DFT results

Crystal; Space group; System; Theory; Remark; Result
Sc8C4N; R-3m; dilute-limit Ge incorporation; r²SCAN; it replaces N; "dissolution enthalpy under solute-saturated conditions 1.56 eV; change in volume on solute incorporation 24.1 Å³ per solute atom"
SmRhSn; P-62m; dilute-limit Si incorporation; r²SCAN; it replaces Sn; "dissolution enthalpy under solute-saturated conditions 0.61 eV; change in volume on solute incorporation -8.6 Å³ per solute atom"
hexagonal WC; P-6m2; dilute In solute; r²SCAN; it replaces W; "dissolution enthalpy under solute-saturated conditions 5.48 eV; change in volume on solute incorporation 4.9 Å³ per solute atom"
ordered TiGe1.5Si0.5; C222_1; dilute-limit Ga incorporation; r²SCAN; it replaces Si; "dissolution enthalpy under solute-saturated conditions -0.06 eV; change in volume on solute incorporation 3.4 Å³ per solute atom"
ordered TiGe0.25Si0.75; P2_1/m; dilute-limit Co incorporation; r²SCAN; it replaces Ge; "dissolution enthalpy under solute-saturated conditions 1.83 eV; change in volume on solute incorporation -2.4 Å³ per solute atom; magnetic moment of the solute atom 1.1 Bohr magnetons"
Ni3Sn4; C2/m; dilute-limit Al incorporation; r²SCAN; it replaces Sn; "dissolution enthalpy under solute-saturated conditions 0.67 eV; change in volume on solute incorporation -6.1 Å³ per solute atom"
DyFeC2; Amm2; dilute-limit Al incorporation; r²SCAN; it replaces Fe; "dissolution enthalpy under solute-saturated conditions 1.30 eV; change in volume on solute incorporation 2.5 Å³ per solute atom"
TiFeP; Pnma; dilute fluorine dopant on a phosphorus site; r²SCAN; -; "dissolution enthalpy under solute-saturated conditions 3.51 eV; change in volume on solute incorporation 2.7 Å³ per solute atom"
CaMnBi2; P4/nmm; dilute-limit Te incorporation; r2SCAN+rVV10; it replaces Bi; "dissolution enthalpy under solute-saturated conditions 1.06 eV; change in volume on solute incorporation -0.8 Å³ per solute atom"
Hf2C; Fd-3m; dilute-limit Cu incorporation; r²SCAN; it replaces C; "dissolution enthalpy under solute-saturated conditions 3.20 eV; change in volume on solute incorporation 10.2 Å³ per solute atom"
CaF2-type NiSi2; -; dilute-limit Ga incorporation; r²SCAN; it replaces Si; "dissolution enthalpy under solute-saturated conditions -0.17 eV; change in volume on solute incorporation 0.8 Å³ per solute atom"
L12 FeNi3; Pm-3m; dilute Cr solute; r²SCAN; it replaces Fe; "dissolution enthalpy under solute-saturated conditions 0.02 eV; change in volume on solute incorporation 1.5 Å³ per solute atom; magnetic moment of the solute atom 2.8 Bohr magnetons"
CuAu-type NiPt; -; dilute-limit Ag incorporation; r²SCAN; it replaces Ni; "dissolution enthalpy under solute-saturated conditions 0.66 eV; change in volume on solute incorporation 6.9 Å³ per solute atom"
Mo2C; Pbcn; dilute-limit Bi incorporation; r²SCAN; it replaces Mo; "dissolution enthalpy under solute-saturated conditions 5.33 eV; change in volume on solute incorporation 9.5 Å³ per solute atom"
LaNi2Al3; Cmcm; dilute-limit Ca incorporation; r²SCAN; it replaces La; "dissolution enthalpy under solute-saturated conditions 0.07 eV; change in volume on solute incorporation -1.5 Å³ per solute atom"
IrO2; P42/mnm; dilute Cu solute; r²SCAN; it replaces Ir; "dissolution enthalpy under solute-saturated conditions 0.80 eV; change in volume on solute incorporation -1.8 Å³ per solute atom; magnetic moment of the solute atom 0.8 Bohr magnetons"
TiVN2; P4/mmm; dilute oxygen dopant on a nitrogen site; r²SCAN; -; "dissolution enthalpy under solute-saturated conditions 0.09 eV; change in volume on solute incorporation 1.6 Å³ per solute atom"
MgNi2Sn; Fm-3m; dilute Al solute; r²SCAN; it replaces Sn; "dissolution enthalpy under solute-saturated conditions 0.51 eV; change in volume on solute incorporation -6.5 Å³ per solute atom"
Ni2Ta9S6; P-62m; dilute fluorine dopant on a sulfur site; r²SCAN; -; "dissolution enthalpy under solute-saturated conditions 1.65 eV; change in volume on solute incorporation -4.3 Å³ per solute atom"
alpha-Ti3AlC2; -; dilute-limit Ir incorporation; r²SCAN; it replaces Al; "dissolution enthalpy under solute-saturated conditions 1.58 eV; change in volume on solute incorporation -2.7 Å³ per solute atom"
Nb5N6; P63/mcm; dilute Al solute; r²SCAN; it replaces Nb; "dissolution enthalpy under solute-saturated conditions 0.25 eV; change in volume on solute incorporation -4.2 Å³ per solute atom"
Zr3Se; Pnma; dilute N solute on Se's site; r²SCAN; -; "dissolution enthalpy under solute-saturated conditions 2.52 eV; change in volume on solute incorporation -6.5 Å³ per solute atom"
MnCoP; Pnma; dilute-limit Si incorporation; r²SCAN; it replaces P; "dissolution enthalpy under solute-saturated conditions 0.04 eV; change in volume on solute incorporation 1.9 Å³ per solute atom"
Ta4C3N; Pm-3m; dilute-limit Si incorporation; r²SCAN; it replaces Ta; "dissolution enthalpy under solute-saturated conditions 2.62 eV; change in volume on solute incorporation -3.6 Å³ per solute atom"